compound; space group; method; bulk elastic modulus [GPa]
Ga4Te3Se; P63/mmc; r2SCAN+rVV10; 27
CsCu3Sc12Ge3Te12; P-62m; r2SCAN meta-GGA; 30
Ti12GeW2O32; Fmmm; r2SCAN+rVV10; 211
Ag2S3; C2/c; r2SCAN+rVV10; 54
NiZn5As4; P-42m; r2SCAN meta-GGA; 69
LiMgGaTe3; I-42d; r2SCAN+rVV10; 34
RhSiP; Pmn21; r2SCAN meta-GGA; 176
Li2CuPSe4; I-4; r2SCAN meta-GGA; 39
Ag7Al7TcHF32; P1; r2SCAN meta-GGA; 52
Li3AsSe4; I-42m; r2SCAN+rVV10; 30
LaCuTe2; Pnma; r2SCAN+rVV10; 44
Co2SeS3; Pm; r2SCAN meta-GGA; 112
KCu3Zr2O6; C2/m; r2SCAN meta-GGA; 119
Zr2NbGe2; Immm; r2SCAN meta-GGA; 141
Ni13Pt11; P-3m1; r2SCAN meta-GGA; 220
Be2V2O7; P-1; r2SCAN+rVV10; 126